Computed values

When ordered Ga0.875Al0.125P (F-43m) is calculated with HSE06, the magnetic moment per atom is 0.0 Bohr magnetons per atom.

When K2Li2Te5 (Cmcm) is calculated with r²SCAN+rVV10, the V/N is 31 Å^3/atom.

When AlGe7Zr4 (I-4m2) is calculated with r2SCAN, the magnetic moment per atom is 0.0 Bohr magnetons per atom.

We ran DD-RSH-CAM with spin-orbit coupling on sphalerite zinc monoselenide and found that its calculated electronic band gap is 3.0 eV. As measured, it has a band gap of 2.7 eV (bulk).

When CaGeO5Ti (C2/c) is calculated with DD-RSH-CAM with spin-orbit coupling, the calculated electronic band gap is 6.0 eV.

When Ruddlesden-Popper Cr2O7Sr3 (I4/mmm) is calculated with r²SCAN+U, the theoretical density is 5.41 g cm⁻³ and the energy relative to competing phases is 14 meV/atom.

We ran r²SCAN+rVV10 on Cu2Al2TeSe3 (C2) and found that its calculated electronic band gap is 1.4 eV.

When yttrium zirconate (Fd-3m) is calculated with r2SCAN, the V/N is 13 Å^3/atom.

We ran r2SCAN on chalcopyrite zinc tin diphosphide and found that its calculated smallest valence-to-conduction band separation at the same k-point is 1.25 eV. In the lab, ZnSnP2 (I-42d) shows a band gap of 1.45 eV (chalcopyrite).

When B2MoTi (Amm2) is calculated with r²SCAN, at 300 K with vibrations, the phonon-corrected volume V at 300 K from the r2SCAN meta-GGA is 10.35 Å^3/atom.

We ran r2SCAN on La2SrTe4 (I-42d) and found that its theoretical density is 6.17 g cm⁻³, its energy relative to competing phases is 11 meV/atom and its crystal binding energy relative to isolated atoms is 4.60 eV atom⁻¹.

We ran derived from Berry phases for the Born charges (r²SCAN+U) on CaLaFeMoO6 (Pc) and found that its largest principal Born effective charge of Mo is 5.62 e.

We ran r2SCAN on the (110) surface of La3PbC (Pm-3m) (remark: perhaps lowered by a distortion) and found that its γ_surf is 0.8 J/m².

We ran r²SCAN+U on F8Mn3Tl2 (R-3m) (remark: the magnetic order is undecided) and found that its largest local moment is 4.26 Bohr magnetons, its magnetization is 0.75 T and its lowest energy among non-FM spin configurations, referenced to FM is 0.0 meV per magnetic atom.

We ran r²SCAN+rVV10 on Ag2CdSiTe4 (001) (I-42m) (remark: may be polar) and found that its γ_surf is 0.9 J/m².

We ran phonons alone in r²SCAN, at 300 K on ordered Mg1.5Hg0.5Au (P4/mmm) and found that its electron MFP at 300 K from r²SCAN is 13.5 nm.